Simulation summary

| formula | system | theory | remark | average high-frequency dielectric constant ε∞ |
|---|---|---|---|---|
| P21/c-phase Hf0.5Zr0.5O2 with 3.12% of the cation sites taken by La and 1.56% of the anion sites taken by H | relaxed lattice parameters and positions (zero stress), one Zr16Hf15LaO63H SQS, no configurational averaging | PBEsol | not checked against measurements | 5.14 |